Simulation summary

According to r²SCAN molecular dynamics, the recoil ejection of NH4 from the surface of aminated monoclinic HfO2(001), with 3.8 bridging NH2 and 3.8 bridging OH per nm², then modified (added HCl: 5.7 per nm²) (kick along the outward normal to the group NH4 as a whole, which has no covalent bonds to the surface and whose N lies 0.54 Å below the highest atom, 1.06 nm² cell at 0 K) (remark: not checked against measurements) has an outward E_kin of NH4 after escape (estimate for 8.127 eV recoil) of 1.87 eV.
According to LAK on r²SCAN geometries, an O atom (bonded to 2 In and 1 Zn at 1.92 to 2.09 Å) in amorphous InGaZnO_x (In/Ga/Zn molar ratio 2/1/3) (defect-free, quenched sample 3) (remark: such values missed their lab check; a learned potential made the glass) has a ¹⁷O quadrupolar coupling constant C_Q of 4.52 MHz.
At the r²SCAN level, phosphorus diffusing interstitially in tetragonal niobium trialuminide (I4/mmm, No. 139) (at the highest saddle for diffusion within the (001) plane, P next to 5 Al and 2 Nb, host Al displaced off the lattice sites) (remark: rough, from a coarse k-mesh) shows a relaxation volume ΔV_rel of 22.2 Å³.
According to HSE06, an H interstitial near the interface of pseudomorphic Al0.5Ga0.5N with GaN(0001) (2.6 Å into the Al0.5Ga0.5N from interface 2, the N face, (000-1), of GaN against Al0.5Ga0.5N, bonded to 1 Ga + 1 N at charge +1, bonded to 1 Al + 2 Ga at charge -1, Fermi level at the VBM of GaN, against H2 molecules) (remark: one site in one model; not checked against measurements) has a defect formation energy in charge state +1 of -0.59 eV, a defect formation energy in charge state 0 of 2.99 eV and a defect formation energy in charge state -1 of 4.77 eV.
At the HISS level, N replacing O near the interface of SiO2 on the polar GaN surfaces (5.8 Å into the amorphous SiO2 from interface 1, the Ga face, (0001), of GaN against SiO2, at a site bonded to 2 Si) (remark: one site in one model; shallow levels aren't counted) shows a preferred charge state in the p-type limit (Fermi level at the GaN VBM) of 1 e and a q(E_F = E_CBM), GaN of -1 e.
At the rev-vdW-DF2 level, N2 on Al-terminated Ni2Al3(10-11) (remark: this method missed its lab check) shows an adsorbate binding energy (negative = attractive) of -1.24 eV and a formation energy relative to NH3(g) and H2(g) of 0.44 eV.
According to r²SCAN+rVV10, a 5-layer stack of InSe in AbbA BccB CaaC AbbA CaaC stacking (sites lettered from the bottom, anions in capitals) has an interlayer gap d between layers 1 and 2 from the bottom, measured between facing atomic planes of 3.121 Å, an interlayer gap d between layers 2 and 3 from the bottom, measured between facing atomic planes of 3.111 Å, an interlayer gap d between layers 3 and 4 from the bottom, measured between facing atomic planes of 3.111 Å and an interlayer gap d between layers 4 and 5 from the bottom, measured between facing atomic planes of 3.119 Å.
At the r²SCAN level, lithium on the zinc site in wurtzite zinc oxide (charge -1, C3v symmetry, local vibrational mode: the highest of 2, 2-fold degenerate, in a phonon gap) (remark: its lab check passed, but had no case like this) shows a harmonic vibrational frequency of 353 cm-1 and a harmonic vibrational wavenumber after ⁷Li → ⁶Li substitution of the defect Li atom of 356 cm-1.
According to transition-state theory with Eckart tunneling on ωB97M-V//ωB97X-D3(BJ), the gas-phase abstraction Cu(P(CH3)3)(acac) + NH2 → Cu(CH3C(O)CHC(CH2)O)(P(CH3)3) + NH3 (acac: acetylacetonate) (remark: not checked against measurements) has a log10 P_rxn (per collision, T = 100 °C, high-pressure limit) of -7.4, a log10 P_rxn (per collision, T = 200 °C, high-pressure limit) of -6.8, a log10 P_rxn (per collision, T = 300 °C, high-pressure limit) of -6.4 and a log10 P_rxn (per collision, T = 400 °C, high-pressure limit) of -6.1.
At the ωB97M-V/SMD//B3LYP-D4 level, the 2nd intermediate of water, aided by NH3, cleaving the Si–Ge bond of Si(OH)3–GeH3 (cluster model, SiGe) in aqueous solution (3 further explicit waters, etchant at 1 mol/L, associative path; at this point: adduct) shows a Si–Ge(leaving group) Wiberg bond index of 0.82, a net atomic charge of the silicon centre from intrinsic atomic orbitals of 1.57 e and an IAO charge q(Ge) of the leaving atom of 0.07 e.
According to HSE06 ΔSCF on r²SCAN geometries, an O atom (neighbours Zn at 1.95 Å (which has 4 O), In at 2.09 Å (5 O), In at 2.16 Å (6 O), In at 2.32 Å (6 O)) in amorphous In-Zn-O with In:Zn = 1:3 (defect-free, quenched sample 7) (remark: not checked against measurements; a learned potential made the glass) has a ΔBE(O 1s) relative to the O mean in the defect-free film of 0.23 eV.
At the PBEsol on r²SCAN geometries level, an excess Co atom in non-crystalline Al3O3N (charge 0, mean over cells) (remark: not checked against measurements; a learned potential made the glass; a lower path may be missing; charge or spin leaves the guest in some cells) shows a ΔE‡ for 10 Å migration from the lowest-energy site of 2.01 eV.
At the r²SCAN with a full core hole level, an O atom (neighbours Ga at 1.83 Å (which has 4 O), Ga at 1.89 Å (6 O), Ga at 2.07 Å (5 O)) in amorphous Ga2O3 (defect-free, quenched sample 7, 1 eV broadening, energy scale calibrated to ZnO's measured peak) (remark: such values missed their lab check; a learned potential made the glass) shows an O K-edge absorption onset at a cross section of 0.25 Mb of 532.25 eV, a normalized first moment of the O K-edge XAS spectrum over 528–548 eV of 538.94 eV, an energy of the 1st of 3 peaks in the oxygen K-edge X-ray absorption spectrum of 534.1 eV, an O K-edge XAS peak position (peak 2 of 3) of 539.5 eV and an O K-edge absorption peak energy (3rd of 3 peaks) of 546.4 eV.
According to harmonic transition-state theory on RPBE//rev-vdW-DF2, cyclo[C(CH3)CH2CH2CH2CH]* → cyclo[C(CH3)CH2CH2CHCH]* + H* on Hf/N-terminated HfN(100) has a log10 of the backward rate constant in site⁻¹ s⁻¹ at 300 °C and unit coverages of 3.1 and a log10 of the reaction probability per incident gas molecule at 300 °C of -13.3.
At the r²SCAN level, substitutional Be on the W site in amorphous W36Si14N50 (mean over sites) (remark: not checked against measurements; a learned potential made the glass; other atoms move most in some hops; sites were chosen for an easy hop of the host's atom) shows an energy barrier for hopping into an adjacent W vacancy of 0.83 eV.
According to rev-vdW-DF2, the band of the symmetric N-H stretch of NH2 bonded to Si (one mode per cell) at the reacting site after the step NH3(g) → NH2* + H* (at the two atoms of one dimer (bare Si and bare Si)) on adsorbate-free Si(001)-(2x1) (2.4 nm² cell) (remark: not checked against measurements; the product may have lower forms) has an out-of-plane IR intensity per cell of 5.5 km/mol.
According to TASK on r²SCAN geometries, F-43m InSb containing 2.3×10²⁰ cm⁻³ of Sn_In defects (1.56% of In sites) (periodic array of neutral dopants, at the undoped r2SCAN+rVV10 lattice, no spin-orbit coupling) (remark: the same calculation in HSE06 missed its lab check; the sampled k-points may miss some valleys) has an E_F − E_VBM of 1.275 eV, an absorption-edge blueshift of 0.935 eV, an electron conductivity effective mass of 0.175 m_e and an ω_p (unscreened) of 1.33 eV.
According to RPBE, interstitial boron at the (103)/[010] symmetric tilt boundary in WSi2 (C11b structure) (one solute atom per 1.00 nm²) (remark: not checked against measurements) has a lowest segregation energy relative to an interstitial site in bulk WSi2 (negative = favored) of -1.61 eV.
According to r²SCAN, silicon on the aluminum site paired with zirconium on the aluminum site in sapphire (alumina) (in its lowest form at each charge) (remark: not checked against measurements) has a defect relaxation volume for q = 0 of 17.1 Å³, a dE_f/dε for biaxial strain in the (001) plane, tension positive, q = 0 of -490 meV/% and a strain coefficient of the formation energy for uniaxial stress along [100], tension positive, charge state q = 0 of -173 meV/%.
At the ωB97X-D3(BJ) level, the transition state of the gas-phase protolysis Ga(CH3)3 + HN(CH3)2 → Ga(N(CH3)2)(CH3)2 + CH4 (singlet path) shows an interatomic distance R(H-C) of the incipient bond of 1.40 Å and a MBO of the forming H–C bond of 0.51.
According to PBEsol, the antipolar o-phase of Hf0.5Zr0.5O2 with space group P 2_1/b 2_1/c 2_1/a (Pbca) (clamped to the polar phase's (011) plane at +2% biaxial strain, in its own lowest orientation, one quasi-random Hf16Zr16O64 cell) (remark: not checked against measurements) has an energy relative to the polar orthorhombic Pca2_1 film of -3.6 meV per formula unit.
According to HSE06+D3(BJ)//r²SCAN+rVV10, a 4-atom Cu cluster on bare monoclinic WO3(001) (unreacted with the surface) (remark: the same calculation in r2SCAN+rVV10 missed its lab check; the program warned about an electronic state; the flat form isn't level) has an energy change on going from the flat-lying to the heaped or upright form of -0.20 eV.
At the r²SCAN with semicore states level, In2O3 in the amorphous state (defect-free) (remark: such values missed their lab check, which had only other elements; a learned potential made the glass) shows a ¹¹⁵In C_Q magnitude averaged over sites and over 7 quenched models of 212 MHz, a ¹¹⁵In ⟨abs(C_Q)⟩ (min over 7 quenched cells) of 204 MHz, a site-averaged absolute QCC (C_Q) of In-115, maximum among 7 quenched structures of 221 MHz and a 1σ variation of the mean ¹¹⁵In C_Q magnitude across 7 quenched samples of 6 MHz.
At the HSE06 level, Ge on Hf's site in HfSiO4 (I41/amd) (charge +1, spin 1/2, about C1 symmetry, nucleus: O with 1 Si at 1.61 Å and 2 Hf at 2.11 to 2.24 Å, 2.61 Å from the atom with the most spin) shows an atomic p spin population ρ_p (PAW sphere) of 0.039 electrons.
At the harmonic transition-state theory on RPBE//rev-vdW-DF2 level, the reaction cyclo[CCH(O)CHCHCH]* + O* → cyclo[C(O)CCHCHCH]* + OH* on Cu(111) shows a log10 of the forward rate constant in s⁻¹ at 200 °C, per site at unit coverages of 8.4, a log10 of the forward rate constant in s⁻¹ at 300 °C, per site at unit coverages of 9.3, a log10 of the forward rate constant in s⁻¹ at 400 °C, per site at unit coverages of 9.9 and a log10 of the backward rate constant in site⁻¹ s⁻¹ at 300 °C and unit coverages of 4.4.
At the HSE06 on r²SCAN geometries level, an O atom (bonded to 1 In and 3 Zn; 2.22 Å from the defect) at an O vacancy (charge +2; the missing O was bonded to 1 In, 1 Ga and 2 Zn; nearest metals Zn at 2.1 Å, Zn at 2.3 Å, Ga at 2.3 Å, In at 2.6 Å and Ga at 2.9 Å) in amorphous InGaZnO_x (In/Ga/Zn molar ratio 1/1/4) (remark: such values missed their lab check; a learned potential made the glass) shows a ¹⁷O quadrupolar coupling constant C_Q of -2.69 MHz.
At the r²SCAN level, an In atom (bonded to 6 O; 3.63 Å from the defect) at an O vacancy holding one H (charge -1; as H on metal; the missing O was bonded to 1 In and 2 Ga; nearest metals Ga at 1.8 Å, Ga at 2.0 Å, In at 2.5 Å, Zn at 3.3 Å and Ga at 3.4 Å) in amorphous InGaZnO_x (In/Ga/Zn molar ratio 1/4/1) (remark: not checked against measurements; a learned potential made the glass; it may ionize in a larger cell; metals trap two of the electrons, and in HSE06 such forms are almost never as stable as charge +1; without the cell's charged background, about 0.2 eV higher per unit of positive charge; with the core hole its sign may differ) shows an initial-state In 1s core-level binding energy shift relative to the In average in the defect-free film of -0.19 eV and an initial-state In 1s core-level binding energy shift relative to the same atom in the defect-free structure of -0.09 eV.
According to r²SCAN ΔSCF on HSE06 geometries, an O atom (bonded to 3 Al at 1.78 to 1.83 Å; 5.3 Å into the amorphous Al2O3 from the interface) in a stack of amorphous InGaZnO4 capped with amorphous Al2O3 (remark: atoms' shifts narrowly missed their lab check; one small model of the interface) has an O 1s BE shift (reference: mean peak position inside the amorphous Al2O3 film) of 0.06 eV.
According to r²SCAN + Kubo-Greenwood on PBEsol geometries, amorphous-phase Ni45Al30O25 (melt-quenched, begun with parallel moments, atoms at rest) (remark: the same calculation in PBEsol missed its lab check on glasses; its elements have begun to separate, so it may depend on the cell's size; this functional tends to overestimate metals' moments; a learned potential made the glass) has a ρ_0 of the parallel-spin channel alone, relative to the starting moments of 380 micro-ohm cm and a channel-resolved ρ_0, spin antiparallel to the initial moments of 580 micro-ohm cm.
At the PBEsol level, the band of the rock of CH3 bonded to C (mixed with the twist of CH2 bonded to C and Zn; the 3rd highest in wavenumber of 4 such; 3 modes per cell) at the reacting site after the step ZnEt2 → ZnEt* + Et* on Ru(0001) covered by a quarter monolayer of hcp-hollow O in a (2×2) structure (1.0 nm² cell) (remark: such values missed their lab check in r2SCAN+rVV10; the product may have lower forms) shows a mean harmonic wavenumber weighted by IR intensity of 917 cm-1.
According to r²SCAN with semicore states, an O atom (bonded to 2 Ga and 1 Zn at 1.84 to 2.01 Å) (the higher in coupling of 2 such) in amorphous Ga-Zn-O with Ga:Zn = 1:1 (defect-free, quenched sample 8) (remark: such values missed their lab check; a learned potential made the glass) has a ¹⁷O quadrupolar coupling constant C_Q of 4.77 MHz.
At the r²SCAN+rVV10//rev-vdW-DF2 level, the reaction Ir(C2H4)2(acac)* + O* → Ir(CH3C(O)CHC(CH2)O)(C2H4)2* + OH* on Ir(100) (acac: acetylacetonate) (remark: this method puts whole depositions too far uphill; a bond is so stretched that an adsorbate may be little more than its pieces) shows a surface reaction energy ΔE, each adsorbate in its own cell of -1.02 eV.